Computed values

According to r2SCAN, Sr<sub>2</sub>ZnSbS<sub>5</sub> (Cmc2<sub>1</sub>) has an average Bader volume per Sr atom of 18.8 Å³, an average Bader volume per Zn atom of 13.2 Å³, an average Bader volume per Sb atom of 17.9 Å³ and an average Bader volume per S atom of 28.7 Å³.
At the r2SCAN level, YAu<sub>5</sub> (Cm) shows an average Bader volume per Y atom of 15.0 Å³ and an average Bader volume per Au atom of 20.3 Å³.
According to r2SCAN, La<sub>2</sub>VN<sub>3</sub> (C2/c) has an average Bader volume per La atom of 19.6 Å³, an average Bader volume per V atom of 9.3 Å³ and an average Bader volume per N atom of 14.3 Å³.
At the r2SCAN+rVV10 level, La6NiSb2 (P-62m) shows an average Bader volume per La atom of 28.4 Å³, an average Bader volume per Ni atom of 26.8 Å³ and an average Bader volume per Sb atom of 39.5 Å³.
According to r2SCAN, TiTaCo<sub>2</sub> (P4/mmm) has an average Bader volume per Ti atom of 9.9 Å³, an average Bader volume per Ta atom of 14.9 Å³ and an average Bader volume per Co atom of 15.4 Å³.
At the r2SCAN+rVV10 level, h-ditungsten trinitride shows an average Bader volume per W atom of 10.7 Å³ and an average Bader volume per N atom of 11.4 Å³.
According to r2SCAN, Y<sub>2</sub>CoPt<sub>4</sub>Ge<sub>3</sub> (P-4m2) has an average Bader volume per Y atom of 15.4 Å³, an average Bader volume per Co atom of 12.7 Å³, an average Bader volume per Pt atom of 23.0 Å³ and an average Bader volume per Ge atom of 15.2 Å³.
At the r2SCAN+rVV10 level, Zr3Te4 (P63/m) shows an average Bader volume per Zr atom of 15.9 Å³ and an average Bader volume per Te atom of 37.6 Å³.
At the r2SCAN+rVV10 level, Tl<sub>3</sub>Br<sub>5</sub>Cl (C2/m) shows an average Bader volume per Tl atom of 25.1 Å³, an average Bader volume per Br atom of 37.1 Å³ and an average Bader volume per Cl atom of 31.0 Å³.
At the r2SCAN level, Cu<sub>2</sub>MnSnSe<sub>2</sub>S<sub>2</sub> (C2) shows an average Bader volume per Cu atom of 14.6 Å³, an average Bader volume per Mn atom of 14.7 Å³, an average Bader volume per Sn atom of 20.2 Å³, an average Bader volume per Se atom of 29.7 Å³ and an average Bader volume per S atom of 25.9 Å³.
At the r2SCAN+rVV10 level, K<sub>3</sub>Ag<sub>3</sub>HgCl<sub>8</sub> (R-3m) shows an average Bader volume per K atom of 20.6 Å³, an average Bader volume per Ag atom of 20.0 Å³, an average Bader volume per Hg atom of 20.0 Å³ and an average Bader volume per Cl atom of 29.9 Å³.
At the r2SCAN level, cuprous oxide (P2<sub>1</sub>/m) shows an average Bader volume per Cu atom of 13.5 Å³ and an average Bader volume per O atom of 10.5 Å³.
According to r2SCAN+U+rVV10, MnAuBr<sub>6</sub> (C2/m) has an average Bader volume per Mn atom of 11.0 Å³, an average Bader volume per Au atom of 22.8 Å³ and an average Bader volume per Br atom of 32.8 Å³.
At the r2SCAN+rVV10 level, K<sub>4</sub>Br<sub>3</sub>Cl (Cmmm) shows an average Bader volume per K atom of 21.8 Å³, an average Bader volume per Br atom of 47.2 Å³ and an average Bader volume per Cl atom of 41.4 Å³.
At the r2SCAN+U level, TlSrPuCl<sub>6</sub> (P-31c) shows an average Bader volume per Tl atom of 34.5 Å³, an average Bader volume per Sr atom of 19.2 Å³, an average Bader volume per Pu atom of 20.6 Å³ and an average Bader volume per Cl atom of 37.5 Å³.
At the r2SCAN level, Ca<sub>4</sub>RhSn<sub>8</sub> (Pmm2) shows an average Bader volume per Ca atom of 15.0 Å³, an average Bader volume per Rh atom of 24.4 Å³ and an average Bader volume per Sn atom of 32.8 Å³.
At the r2SCAN level, Zr5CP3 (P63/mcm) shows an average Bader volume per Zr atom of 13.8 Å³, an average Bader volume per C atom of 12.9 Å³ and an average Bader volume per P atom of 21.8 Å³.
At the r2SCAN level, ScMnCu4Zn2 (P4/mmm) shows an average Bader volume per Sc atom of 10.3 Å³, an average Bader volume per Mn atom of 11.7 Å³, an average Bader volume per Cu atom of 14.8 Å³ and an average Bader volume per Zn atom of 13.9 Å³.
At the r2SCAN level, CoGa<sub>2</sub>Al (Cmcm) shows an average Bader volume per Co atom of 16.7 Å³, an average Bader volume per Ga atom of 15.0 Å³ and an average Bader volume per Al atom of 8.8 Å³.
According to r2SCAN+rVV10, CrPSe2S2 (C2/m) has an average Bader volume per Cr atom of 10.2 Å³, an average Bader volume per P atom of 12.7 Å³, an average Bader volume per Se atom of 30.0 Å³ and an average Bader volume per S atom of 24.2 Å³.
According to r2SCAN, Fe<sub>5</sub>IrPt<sub>4</sub> (Pmmm) has an average Bader volume per Fe atom of 9.8 Å³, an average Bader volume per Ir atom of 17.3 Å³ and an average Bader volume per Pt atom of 17.9 Å³.
At the r2SCAN level, Y<sub>2</sub>Si(PO<sub>4</sub>)<sub>2</sub>(P<sub>2</sub>O<sub>7</sub>) (P2<sub>1</sub>2<sub>1</sub>2) shows an average Bader volume per Y atom of 12.3 Å³, an average Bader volume per Si atom of 2.8 Å³, an average Bader volume per P atom of 2.8 Å³ and an average Bader volume per O atom of 17.4 Å³.
At the r2SCAN level, La2GeWO8 (I-4) shows an average Bader volume per La atom of 17.6 Å³, an average Bader volume per Ge atom of 7.6 Å³, an average Bader volume per W atom of 10.0 Å³ and an average Bader volume per O atom of 13.9 Å³.
At the r2SCAN+U+rVV10 level, Tl<sub>2</sub>WOCl<sub>5</sub> (I4mm) shows an average Bader volume per Tl atom of 29.6 Å³, an average Bader volume per W atom of 11.5 Å³, an average Bader volume per O atom of 18.2 Å³ and an average Bader volume per Cl atom of 27.1 Å³.
At the r2SCAN level, ZrCuIn (P-62m) shows an average Bader volume per Zr atom of 16.1 Å³, an average Bader volume per Cu atom of 17.9 Å³ and an average Bader volume per In atom of 21.2 Å³.
According to r2SCAN+rVV10, C13H17NO2S (P-1) has an average Bader volume per C atom of 9.4 Å³, an average Bader volume per H atom of 6.7 Å³, an average Bader volume per O atom of 15.8 Å³, an average Bader volume per N atom of 14.2 Å³ and an average Bader volume per S atom of 23.4 Å³.
According to r2SCAN, K<sub>2</sub>Ni<sub>2</sub>CrSe<sub>4</sub> (C2/m) has an average Bader volume per K atom of 20.7 Å³, an average Bader volume per Ni atom of 13.1 Å³, an average Bader volume per Cr atom of 11.2 Å³ and an average Bader volume per Se atom of 30.3 Å³.
At the r2SCAN level, Pd<sub>8</sub>Ga<sub>2</sub>P (P4/mmm) shows an average Bader volume per Pd atom of 15.7 Å³, an average Bader volume per Ga atom of 12.1 Å³ and an average Bader volume per P atom of 12.2 Å³.
According to r2SCAN+U, K4CeAc3O8 (R-3m) has an average Bader volume per K atom of 20.5 Å³, an average Bader volume per Ce atom of 19.2 Å³, an average Bader volume per Ac atom of 22.7 Å³ and an average Bader volume per O atom of 18.1 Å³.
At the r2SCAN level, FeRh<sub>2</sub>Pt<sub>9</sub> (P4/mmm) shows an average Bader volume per Fe atom of 9.3 Å³, an average Bader volume per Rh atom of 13.5 Å³ and an average Bader volume per Pt atom of 15.7 Å³.
According to r2SCAN, MgZr2Au3 (P4/mmm) has an average Bader volume per Mg atom of 5.7 Å³, an average Bader volume per Zr atom of 14.8 Å³ and an average Bader volume per Au atom of 26.2 Å³.
At the r2SCAN+rVV10 level, Sr5In2Bi6 (Pbam) shows an average Bader volume per Sr atom of 21.5 Å³, an average Bader volume per In atom of 29.0 Å³ and an average Bader volume per Bi atom of 49.5 Å³.